First-principles data

unsupported 3-cation-layer Hf0.5Zr0.5O2 (110) slab cleaved from the centrosymmetric orthorhombic Pbcn phase, bare slab with cations ordered in alternating Hf and Zr planes, Miller indices for a 5.0 × 5.7 × 5.2 Å cell by one-shot HSE06 on r2SCAN+rVV10 orbitals and geometries (remark: not checked against measurements; the k-mesh can miss a band edge) → mean ionization potential (IP) of the top and bottom surfaces 7.46 eV, E_vac − E_CBM averaged over both faces 1.65 eV, theoretical bandgap (counting any surface states) 5.80 eV
isolated slab with 5 metal-atom layers built from bulk P21/c HfO2 in the (-111) orientation, HCl adsorbed on both faces, 1 per 44 Å² on each by r2SCAN+rVV10 (remark: not checked against measurements; sensitive to the arrangement of H; the k-mesh can miss a band edge) → mean ionization potential (IP) of the top and bottom surfaces 7.25 eV, E_vac − E_CBM averaged over both faces 2.75 eV, theoretical bandgap (counting any surface states) 4.50 eV
vacuum-separated ZrO2 (011) slab containing 8 cation planes and constructed from the non-centrosymmetric orthorhombic structure (space group Pca2_1), biaxially strained by -1.5%, positive and negative faces capped with OH⁻ and H⁺ respectively, 1 of each per 37 Å² cell, polar axis [001] by r2SCAN+rVV10 (remark: the same calculation in HSE06 missed its lab check; sensitive to the arrangement of H; the k-mesh can miss a band edge) → bulk-referenced ionization potential of the positively polarized surface 7.18 eV, depth of the bulk valence band maximum below the vacuum level of the negative polar face 6.29 eV